Compound  Case  Method  Remark  ¹⁷O quadrupolar coupling constant C_Q [MHz]
reduced-density amorphous InGaZnO4 (ρ = 4.75 g cm⁻³)  O atom (bonded to 2 In and 1 Ga; 3.81 Å from the defect) at an O vacancy holding one H (charge +1; as H on metal; the missing O was bonded to 1 Ga and 2 Zn; nearest metals Ga at 1.8 Å, Zn at 2.1 Å, Zn at 2.8 Å, In at 3.1 Å and Ga at 3.7 Å)  HSE06 on r²SCAN geometries  such values missed their lab check; a learned potential made the glass; the sign means little, as η is near 1  -4.30